Calculated properties

With HSE06//r2SCAN+rVV10, we obtain for Cl-covered In0.5Ga0.5As(110) at a coverage of 8.2 Cl atoms/nm², starting from the clean surface (simulation cell with a 1.46 nm² cross-section parallel to the surface) (remark: a rebuilt layer, which a real surface needn't reach; r2SCAN+rVV10 missed its lab check on level shifts; the alloy is an ordered stand-in) a shift of the vacuum level from the unmodified surface (against the potential deep in the slab) of 1.23 eV.
Calculations on SiH2Cl/CoSi2(111) (Si-terminated) with 3.4 EtCp/nm² preadsorbed (1.49 nm² of surface per periodic cell) with r2SCAN+rVV10//rev-vdW-DF2 (remark: the same calculation in rev-vdW-DF2 missed its lab check on clean surfaces; the layer has a lower arrangement that the search missed; the clean surface's cell may differ in width) yield a change in adsorption energy from the clean surface (positive if weaker) of 0.86 eV.
With ωB97X-D3(BJ), we obtain for the TS of the protolysis RhF6(g) + HCl(g) → RhClF5(g) + HF(g) (quartet path, step 2 of 2) a H-F distance (bond that the reaction forms) of 0.95 Å and a H-F Mayer bond order (bond that the reaction forms) of 0.90.
With DFT-r2SCAN, we obtain for a Zn atom (bonded to 4 O; to 5 O without the defect; 2.39 Å from the defect) at an O vacancy holding one H (charge -1; as H on metal; the missing O was bonded to 2 Ga and 2 Zn; nearest metals Ga at 1.1 Å, Ga at 1.7 Å, Zn at 2.3 Å, Zn at 2.4 Å and Zn at 3.5 Å) in amorphous GaZnO_x (Ga/Zn = 1/1) (remark: not checked against measurements; a learned potential made the glass; metals trap two of the electrons; without the cell's charged background, about 0.2 eV higher per unit of positive charge; with the core hole its sign may differ) an initial-state Zn 1s binding-energy shift (relative to its element's mean in the defect-free film) of 0.13 eV and an initial-state Zn 1s binding-energy shift (relative to the same atom without the defect) of 0.35 eV.
With harmonic transition-state theory on RPBE//rev-vdW-DF2, we obtain for the reaction NiCp(NO)* → Ni(cyclo[CCHCHCHCH])(NO)* + H* on Ni-terminated δ-Ni2Si(100) (axes b < a < c) precovered with 7.6 H per nm² (1.05 nm² of surface per periodic cell) (remark: the layer rearranges into a higher form than its reference, and a lower one may exist; the barrier may be too high, as the path starts above the reactants' lowest state; may be too fast, as any rise to the separated fragments isn't counted) a log10 of the forward rate constant in s⁻¹ (200 °C) of -1.2, a log10 of the forward rate constant in s⁻¹ (300 °C) of 1.4 and a log10 of the forward rate constant in s⁻¹ (400 °C) of 3.3.
Calculations on the Mg_{B} defect in zinc-blende BN (total spin moment of 2 μB in the +1 charge state and 1 μB in the 0 charge state) with DFT-HSE06 yield a transition level above valence band (+1/0) of 0.07 eV and a transition level below conduction band (+1/0) of 5.71 eV.
Calculations on a Ga atom (bonded to 5 O; 3.82 Å from the defect) at interstitial H (charge -1; as a hydroxyl; nearest metals Ga at 2.4 Å, Ga at 2.4 Å, Ga at 2.5 Å, Ga at 3.0 Å and Ga at 3.2 Å) in non-crystalline Ga2O3 with DFT-r2SCAN (remark: not checked against measurements; a learned potential made the glass; metals trap two of the electrons; without the cell's charged background, about 0.2 eV higher per unit of positive charge; with the core hole its sign may differ) yield an initial-state Ga 1s binding-energy shift (relative to its element's mean in the defect-free film) of 0.10 eV and an initial-state Ga 1s binding-energy shift (relative to the same atom without the defect) of 0.12 eV.
Calculations on interstitial B at the coincidence interface of Si-terminated NiSi2(111) with Ti-terminated TiN(111) (most stable interstitial site that displaces no host atom, one solute atom per 0.88 nm², matched at 7:12 surface cells, rotated by 10.9°, TiN strained by -2.8% and -2.8%) with DFT-r2SCAN (remark: not checked against measurements; an idealized interface, with no sites tried inside the TiN) yield a segregation energy from an interstitial site in bulk NiSi2 (negative if bound) of -3.15 eV.
Calculations on a surface Hf atom (bonded to 4 O, and to N of the adsorbate; 1.0 Å below the adsorbate-free surface's top heavy atom) beside reacted SiH(NMe2)3 (split into C4H13N2Si (on Hf and O) and C2H6N (on Hf)) on bare monoclinic HfO2(001) (coverage 0.95 per nm²) with PBEsol ΔSCF on r2SCAN+rVV10 geometries (remark: its lab check passed, but had no case like this; the surface is metastable, as it has a lower form; its calibration, in a metal, may not carry over; other products may be lower; less sure for a transition metal in a compound) yield a core-level Hf 4f7/2 binding energy (from the vacuum level of the adsorbate-free surface, calibrated to one measured line) of 21.54 eV.
With LAK ΔSCF on r2SCAN geometries, we obtain for a Zn atom (neighbours O at 1.90, 1.92, 1.92 and 2.03 Å; nearest metal Zn at 2.88 Å; 2.3 Å from the defect) at interstitial H (charge +1; as a hydroxyl; nearest metals Zn at 2.3 Å, Zn at 2.3 Å, Zn at 2.4 Å, Zn at 2.6 Å and Zn at 2.9 Å) in amorphous GaZnO_x (Ga/Zn = 1/5) (remark: not checked against measurements; a learned potential made the glass; without the cell's charged background, about 0.2 eV higher per unit of positive charge) a core-level Zn 2p binding-energy shift (relative to its element's mean in the defect-free film) of -0.28 eV.
With PBEsol on HSE06 geometries, we obtain for a vanadium-on-titanium substitution in tetragonal SrTiO3 (charge -1, spin 1, about C1 symmetry, nucleus: Ti with 6 O at 1.84 to 2.04 Å, 3.85 Å from the atom with the most spin) (remark: hardly checked against measurements for such a metal; some of the distortion may be the host's own) an isotropic ⁴⁷Ti hyperfine coupling a of 2.12 MHz and an axial ⁴⁷Ti hyperfine coupling b (A∥ = a + 2b) of -0.29 MHz.
With r2SCAN on r2SCAN+rVV10 geometries, we obtain for the reaction Mg-O + NH3 → Mg-NH2 + H-O of one molecule with one Mg-O bond in glassy MgSiO3 (site: one bond selected for low TS energy, length: 1.97 Å, attacked Mg neighbours: 4 O, leaving O neighbours: 1 Si + 2 Mg, angles to the bond at O: 91°, 141°) (remark: barely checked against measurements; a learned potential made the glass; other bonds change too; probably about 0.2 eV too low, to judge by coupled cluster on molecules; the search is unsure in glasses with a metal; the attacked bond doesn't fully break) a transition-state energy (relative to the free gas and the empty glass) of 0.79 eV and an activation barrier (from the molecule's lowest state beside the bond) of 1.49 eV.
Calculations on O_Si at the (111) intrinsic stacking fault in cubic SiC [#216] (net charge 0 e) with HSE06 on r2SCAN geometries (VASP) (remark: not checked against measurements) yield a segregation energy (on the site nearest the fault plane, negative if bound) of -0.018 eV.
With ωB97M-V//r2SCAN+rVV10, we obtain for the reaction O-Hf(NEt2)3* + H → O-Hf(NEt2)2* + HNEt2 (ligand's removal by a hydrogen atom; following O-H* + Hf(NEt2)4 → O-Hf(NEt2)3* + HNEt2; the grafted Hf is bonded to one O and one OH of the surface) on α-cristobalite SiO2(101) with 4.9 single silanols per nm² (1.63 nm² cell) (remark: not checked against measurements; a lower path may exist; its electronic state is in doubt) an activation barrier (from the start of the path) of 0.43 eV.
With r2SCAN+rVV10, we obtain for F adsorbed on clean Au(100), coverage 5.9 nm⁻² (simulation cell with a 1.34 nm² cross-section parallel to the surface) (remark: from a provisional projection) a mean ICOHP of the intact back bonds to Au before the modification (surface Au bonded to 1 F of the added atoms) of -0.71 eV and a mean ICOHP of the intact back bonds to Au after the modification (surface Au bonded to 1 F of the added atoms) of -0.67 eV.
With LC-ωPBE-D3(BJ)/SMD//B3LYP-D4, we obtain for the aqueous reaction with reactants H2O2 and GeF(OH)2(GeH3) and products H2O and GeF(OH)2(OGeH3) (undissociated species, c = 1 mol/L, pure H2O as implicit solvent only) (remark: checked against only a few measurements) a Gibbs energy of reaction at 25 °C of -353.9 kJ/mol.